DFT results

At the r2SCAN+D3(BJ)-ATM+SOC level, a neutral missing S atom (v_S) (next to 2 Hf and 1 Pt) in Pt4HfS4Se6 (C2/m) (30-atom simulation cell, with respect to the elemental phases) (remark: doubtful: it includes the strain energy of another functional's geometry) shows a formation enthalpy of 2.51 eV.
According to HSE, TlSr (Pm-3m) has a computed bandgap energy of 0.00 eV.
According to HSE, a S substitutional on N (S_N) (6-fold site) in VBa2N3 (Cmcm) (1 in every 18 substituted) (remark: doubtful: it includes the strain energy of another functional's geometry) has a ΔE_sub of 0.50 eV.
According to r²SCAN, a neutral missing Si atom (v_Si) in Al3FeZr3Si2 (P31m) (27 atoms/cell) has a density of states within about 0.4 eV of the Fermi energy of 0.544 states/eV per atom.
According to HSE, a Pt substitutional on Al (Pt_Al) (next to 1 C and 3 N) in Al6C3N2 (R-3m) (1 in every 24 substituted) has a computed largest energy gap near the Fermi level of 0.254 eV and a computed energy gap between occupied and unoccupied states of 0.000 eV.
According to MACE-MPA-0 (machine-learned potential), an Al substitutional on Ti (Al_Ti) in D019 InTi3 (P63/mmc) (1 in every 18 substituted) has a ΔE_sub of -0.28 eV.
According to r²SCAN, the (100) surface of Cu3Al5 (C2/m) (9.2 Å film) (remark: doubtful) has a density of states within about 0.2 eV of the Fermi energy of 0.243 states/eV per atom.
According to r2SCAN+SOC, Hf substituting for Sc in ScRhAu2 (P4/mmm) (1 in 8) (remark: doubtful: it includes the strain energy of another functional's geometry) has a ΔE_sub of 0.68 eV.
At the HSE level, FeTeO3F (P21/c) (remark: not the ground state) shows a computed bandgap energy of 3.40 eV.
At the HSE level, GaInHf4N2 (P-6m2) shows a density of states within about 0.2 eV of the Fermi energy of 0.256 states/eV per atom.
According to GGA-PBEsol, Cu4Ba4P2SbAs (Imm2) has a formation energy of -0.73 eV/atom.
According to mBEEF, Hg2Cd2S3Se (Pm) has a computed bandgap energy of 0.50 eV.
At the PBEsol+SOC level, a (0001) film of Cu2Sn3 (about 13 Å thick) shows a work function φ of 4.21 eV.
At the AM05 level, a neutral missing La atom (v_La) in C15b Ni4LaMg (24 atoms/cell) shows a density of states within about 0.4 eV of the Fermi energy of 0.999 states/eV per atom.
According to GGA-PBEsol, Al2YBiO6 (Cm) has a formation energy of -2.71 eV/atom.
At the GGA-PBEsol level, a neutral missing Ge atom (v_Ge) in AgBGeO4 (I-4) (28 atoms/cell) (remark: doubtful: the moment doesn't fit the electron count, so bands are partly filled on this k-mesh) shows a computed largest energy gap near the Fermi level of 1.710 eV and a computed energy gap between occupied and unoccupied states of 0.000 eV.
According to r²SCAN, a Zn substitutional on In (Zn_In) in In4Pd5Pt4 (P-1) (1 in every 8 substituted) has a ΔE_sub of 0.20 eV.
According to r²SCAN, a neutral Al-on-Ni antisite (Al_Ni) in AlNiRuMg (F-43m) (32-atom simulation cell, with respect to the elemental phases) has a formation enthalpy of 0.13 eV.
According to GGA-PBEsol, a (0001) surface slab of CoRu4 (~11 Å thick ({111} of the parent cubic lattice), outermost Ru replaced by Cu) has an average nearest-neighbor distance ⟨d_NN⟩ of 2.554 Å, an out-of-plane distance between the outermost atoms of 8.245 Å and a substituent–host NN distance in the slab of 2.613 Å.
According to HSE, a (001) surface slab of BiMnSe2Br (approximately 13 Å thick, with Sb on the outermost Bi sites) has a magnetic moment per atom of 1.00 Bohr magnetons per atom.
According to r²SCAN, HfZr3C2N2 (C2/m) has a density of states within about 0.4 eV of the Fermi energy of 0.263 states/eV per atom.
At the r2SCAN+D3(BJ)-ATM level, WYC2 (Pnma) shows a density of states within about 0.4 eV of the Fermi energy of 0.305 states/eV per atom.
According to MACE-MPA-0 (machine-learned potential), a neutral missing Mg atom (v_Mg) (site 1 of 3) in Al2Mg6Sr (P4/mmm) (72-atom simulation cell, with respect to the elemental phases) has a formation enthalpy of 1.00 eV.
At the vdW-DF3-opt2 level, a Sn substitutional on In (Sn_In) in In2BaSb (P4mm) (1 in every 16 substituted) (remark: doubtful: it includes the strain energy of another functional's geometry) shows a ΔE_sub of 0.16 eV.
According to HSE, the (010) surface of LuBiO4 (C2/c) (16.4 Å film) has an average nearest-neighbor distance ⟨d_NN⟩ of 2.044 Å, a height difference between the highest and lowest nuclei in the film of 15.83 Å and a shortest interatomic contact of 1.986 Å.
According to GGA-PBEsol, the (010) face of AlAu4Pd (Amm2) (4.0-Å-thick slab) (remark: doubtful) has a density of states within about 0.2 eV of the Fermi energy of 0.477 states/eV per atom.
At the HSE level, the (110) face of SnPb3Se4 (P4/mmm) (12.1-Å-thick slab) shows a valence band maximum below the vacuum level of 4.53 eV.
According to r2SCAN+SOC, a neutral Lu-on-Sr antisite in SrLu2O4 (Cmcm) (28-atom cell, from the pure elements) has a formation enthalpy of 0.82 eV.
According to r²SCAN, neutral H in an interstitial position (H_i) in HgCd7Se7Te (Cm) (32 atoms/cell) has a largest displacement of a host atom of 1.340 Å.
According to r²SCAN, Rh9HfSc2 (P4/mmm) has a lattice parameter a of 3.906 Å and a lattice constant c of 11.70 Å.
At the r2SCAN+rVV10 level, the (100) face of CoIr2Mo (I4/mmm) (7.6-Å-thick slab) shows a magnetic moment per atom of 0.49 Bohr magnetons per atom.
At the HSE level, a neutral native Al interstitial (Al_i) in Al2CaSe4 (Cccm) (28-atom simulation cell, with respect to the elemental phases) (remark: doubtful: it includes the strain energy of another functional's geometry) shows a formation enthalpy of 2.76 eV.